Computed values

With r2SCAN shifted to the HSE06 gap+SOC, we obtain for RbAuC2 (space group P4/mmm) a theoretical absorption onset energy minus bandgap of 0.27 eV, an optical absorption edge at 10 μm⁻¹ (direct transitions only) of 3.08 eV, a direct absorption coefficient at 589 nm of 0.00 per μm and an ideal PCE at 0.5 μm absorber thickness (direct transitions only) of 6.0 %.

Calculations on NaTlBaO3 (space group C2/c) with r2SCAN shifted to the HSE06 gap yield a theoretical absorption onset energy minus bandgap of 0.32 eV, an optical absorption edge at 10 μm⁻¹ (direct transitions only) of 3.51 eV, a direct absorption coefficient at 589 nm of 0.00 per μm and an ideal PCE at 0.5 μm absorber thickness (direct transitions only) of 7.8 %.

With r2SCAN shifted to the HSE06 gap, we obtain for RaEu2PdO5 (space group P4/mbm) a theoretical absorption onset energy minus bandgap of 0.04 eV, an optical absorption edge at 10 μm⁻¹ (direct transitions only) of 2.34 eV, a direct absorption coefficient at 589 nm of 0.00 per μm and an ideal PCE at 0.5 μm absorber thickness (direct transitions only) of 15.7 %.

With r2SCAN shifted to the HSE06 gap, we obtain for Nd2MgRuO6 (space group P2_1/c) (remark: 4f levels left out) a theoretical absorption onset energy minus bandgap of 0.07 eV, an optical absorption edge at 10 μm⁻¹ (direct transitions only) of 1.98 eV, a direct absorption coefficient at 589 nm of 36 per μm and an ideal PCE at 0.5 μm absorber thickness (direct transitions only) of 14.2 %.

Calculations on KTlSiTe2S (space group C2/m) with r2SCAN+rVV10 shifted to the HSE06 gap yield a theoretical absorption onset energy minus bandgap of 0.15 eV, an optical absorption edge at 10 μm⁻¹ (direct transitions only) of 2.81 eV, a direct absorption coefficient at 589 nm of 0.00 per μm and an ideal PCE at 0.5 μm absorber thickness (direct transitions only) of 16.0 %.

With r2SCAN shifted to the HSE06 gap+SOC, we obtain for Ra2ZnBi2 (space group Ibam) a theoretical absorption onset energy minus bandgap of 0.07 eV, an optical absorption edge at 10 μm⁻¹ (direct transitions only) of 1.09 eV, a direct absorption coefficient at 589 nm of 36 per μm and an ideal PCE at 0.5 μm absorber thickness (direct transitions only) of 1.2 %.

With r2SCAN+rVV10 shifted to the HSE06 gap, we obtain for TcBr3 (space group Pmmn) a theoretical absorption onset energy minus bandgap of 0.03 eV, an optical absorption edge at 10 μm⁻¹ (direct transitions only) of 1.65 eV, a direct absorption coefficient at 589 nm of 5.2 per μm and an ideal PCE at 0.5 μm absorber thickness (direct transitions only) of 29.7 %.

With r2SCAN shifted to the HSE06 gap, we obtain for RbPd(SO4)2 (space group C2/m) a theoretical absorption onset energy minus bandgap of 0.53 eV, an optical absorption edge at 10 μm⁻¹ (direct transitions only) of 2.82 eV, a direct absorption coefficient at 589 nm of 0.00 per μm and an ideal PCE at 0.5 μm absorber thickness (direct transitions only) of 7.6 %.

Calculations on Rb2CoPt2S4 (space group C2/m) with r2SCAN+rVV10 shifted to the HSE06 gap yield a theoretical absorption onset energy minus bandgap of 0.27 eV, an optical absorption edge at 10 μm⁻¹ (direct transitions only) of 2.37 eV, a direct absorption coefficient at 589 nm of 0.00 per μm and an ideal PCE at 0.5 μm absorber thickness (direct transitions only) of 14.6 %.

Calculations on BaBiAlSe4 (space group P2_1/m) with r2SCAN+rVV10 shifted to the HSE06 gap yield a theoretical absorption onset energy minus bandgap of 0.34 eV, an optical absorption edge at 10 μm⁻¹ (direct transitions only) of 2.58 eV, a direct absorption coefficient at 589 nm of 0.00 per μm and an ideal PCE at 0.5 μm absorber thickness (direct transitions only) of 12.6 %.

With r2SCAN+U shifted to the HSE06 gap, we obtain for PrMoO4 (space group C2/c) (remark: 4f levels left out) a theoretical absorption onset energy minus bandgap of 0.84 eV, an optical absorption edge at 10 μm⁻¹ (direct transitions only) of 4.06 eV, a direct absorption coefficient at 589 nm of 0.27 per μm and an ideal PCE at 0.5 μm absorber thickness (direct transitions only) of 9.3 %.

With r2SCAN+rVV10 shifted to the HSE06 gap, we obtain for SrLaAgS3 (space group Pnma) a theoretical absorption onset energy minus bandgap of 0.17 eV, an optical absorption edge at 10 μm⁻¹ (direct transitions only) of 3.52 eV, a direct absorption coefficient at 589 nm of 0.00 per μm and an ideal PCE at 0.5 μm absorber thickness (direct transitions only) of 8.5 %.

With r2SCAN shifted to the HSE06 gap, we obtain for LaIn3S6 (space group P2_1/m) a theoretical absorption onset energy minus bandgap of 0.18 eV, an optical absorption edge at 10 μm⁻¹ (direct transitions only) of 3.04 eV, a direct absorption coefficient at 589 nm of 1.0 per μm and an ideal PCE at 0.5 μm absorber thickness (direct transitions only) of 18.8 %.

With r2SCAN+rVV10 shifted to the HSE06 gap, we obtain for ZnSnAs2 (space group P-4m2) a theoretical absorption onset energy minus bandgap of 0.05 eV, an optical absorption edge at 10 μm⁻¹ (direct transitions only) of 1.83 eV, a direct absorption coefficient at 589 nm of 19 per μm and an ideal PCE at 0.5 μm absorber thickness (direct transitions only) of 15.0 %.

Calculations on RaAg2SnSe4 (space group I222) with r2SCAN+rVV10 shifted to the HSE06 gap yield a theoretical absorption onset energy minus bandgap of 1.26 eV, an optical absorption edge at 10 μm⁻¹ (direct transitions only) of 2.82 eV, a direct absorption coefficient at 589 nm of 0.60 per μm and an ideal PCE at 0.5 μm absorber thickness (direct transitions only) of 9.1 %.

With r2SCAN+U+rVV10 shifted to the HSE06 gap, we obtain for NaVI4 (space group P-1) a theoretical absorption onset energy minus bandgap of 0.25 eV, an optical absorption edge at 10 μm⁻¹ (direct transitions only) of 1.74 eV, a direct absorption coefficient at 589 nm of 8.6 per μm and an ideal PCE at 0.5 μm absorber thickness (direct transitions only) of 24.1 %.